First-principles data

[DD-PBE0 on HSE06 geometries] α-Al2O3 [R-3c], interstitial Cu, charge +3, spin 1, about S6 symmetry, nucleus: Al with 6 O at 1.80 to 2.11 Å, 2.85 Å from the atom with the most spin, mean of 6 alike (remark: the isotropic part lacks core polarization): isotropic ²⁷Al hyperfine coupling a = -2.16 MHz, axial ²⁷Al hyperfine coupling b (A∥ = a + 2b) = 0.57 MHz
[DD-PBE0 on HSE06 geometries] wurtzite AlN [P63mc], Si on N's site, charge 0, spin 1/2, about C1 symmetry, nucleus: Al with 3 N at 1.85 to 1.89 Å and 1 Si at 2.26 Å, 2.26 Å from the atom with the most spin (remark: the isotropic part lacks core polarization): isotropic ²⁷Al hyperfine coupling a = 91.8 MHz, axial ²⁷Al hyperfine coupling b (A∥ = a + 2b) = 16.5 MHz